Formula  Symmetry  Functional  Result
rhombohedral MnNbV2O6  R3, No. 146  r2SCAN+rVV10  largest atomic magnetic moment 3.95 μB; Js 0.00 T
Eu2PCl  R-3m  r²SCAN  net magnetization 3.5 μB per atom
rhombohedral TiW5C6  R-3m, No. 166  r²SCAN  ρ_calc 13.93 g/cc; E_coh per atom 7.79 eV per atom; DOS at the Fermi level 0.17 per eV per atom
tetragonal Li2Ni3CuSi2  P-4m2, No. 115  r²SCAN  modulus of elasticity in shear 70 GPa; elastic modulus (E) 182 GPa